Simulation summary

LDA gives As substituting for Bi (site 2 of 2) in Bi4V2O11 [P-1] (1 in 8) a calculated largest energy gap near the Fermi level of 2.256 eV and a calculated HOMO-LUMO gap of 2.256 eV.
WC predicts that a Cs dopant on a K site (Cs_K) in potassium perruthenate [I41/a, #88] (1 in 4) (remark: doubtful: it includes the strain energy of another functional's geometry) has a ΔE_sub of 0.03 eV.
r2SCAN gives YNi2Al2(100) surface [I4/mmm, #139] (3.9 Å film) a surface energy of 1.71 J/m^2.
PBEsol predicts that ordered Sc2Si0.5Ge0.5O5 [I-4m2, #119] has a polycrystalline longitudinal elastic wave velocity v_l of 8.786 km/s, an isotropic aggregate V_S of 4.817 km/s and a Debye temperature (elastic) of 685.0 K.
PBEsol gives a neutral Al vacancy (site 2 of 3) in Y2Pd3AgAl4 [P-4m2] (30-atom cell, from the pure elements) (remark: doubtful: it relaxed to a cell whose proportions differ from the given one's by over 8%) a ΔE_f of 2.06 eV.
PBEsol gives a neutral Te-on-Sc antisite (next to 1 As, 2 Ge and 3 Te) in Sc6GeAs2Te3 [P-1] (36-atom cell, from the pure elements) a ΔE_f of 3.26 eV.
HSE06 predicts that Cs3Au2Br(110) surface [P4/mmm, #123] (11.9 Å film) has a mean distance to the closest neighbouring atom of 3.720 Å, a film thickness t from the outermost nuclear positions of 9.249 Å and a shortest interatomic distance of 3.702 Å.
r2SCAN gives Ni substituting for Au in Cs5AuAs2 [R-3m] (1 in 4) a cell spin magnetic moment of 1 Bohr magnetons and a maximum site-projected spin moment of 0.763 Bohr magnetons.